When LaScSe3 in Pnma (at 300 K) is calculated with r²SCAN+rVV10, the ω at 50% κph accumulation is 56 cm-1 and the ω at 90% κph accumulation is 147 cm-1.